1. thermal ALD of Ni2Al3 on Al-terminated Ni2Al3(10-11) from NiCp2, then Al(CH3CH(CH2)CH3)3, doses: 10 Pa for 2 s then 100 Pa for 10 s, with 5 s purges: a mean-field microkinetic model on rev-vdW-DF2 (worse than guessing on published processes) (remark: this model missed its lab check; the model has no sink for the precursor's carbon, so any that stays limits growth; the cycles deposit an excess of the co-reactant's metal, with solid C favoured; the co-reactant alone keeps depositing its own metal; not yet steady) net Al atom uptake per ALD cycle at 300 °C 16000 atoms/nm², net Ni atom uptake per ALD cycle at 300 °C 0.00 atoms/nm²